With DFT-r2SCAN, we obtain for InZn4Ba2Si3 [No. 115] a second-order elastic constant C11 of 102 GPa, a second-order elastic constant C12 of 38.7 GPa, a second-order elastic constant C13 of 41.1 GPa, a second-order elastic constant C33 of 109 GPa, a second-order elastic constant C44 of 41.0 GPa and a second-order elastic constant C66 of 44.7 GPa.
Calculations on Cu6GdNaO8 [No. 200] with r²SCAN+U yield an absolute value of eQV_zz/h at the gadolinium nucleus of 27.5 MHz, a highest Gd NQR frequency of 14.3 MHz, a Vzz at the Cu nucleus of -3.64 ×10²¹ V/m², a Cu-site field-gradient asymmetry parameter of 0.12, an absolute value of eQV_zz/h at the copper nucleus of 19.3 MHz and a highest Cu NQR frequency of 9.70 MHz.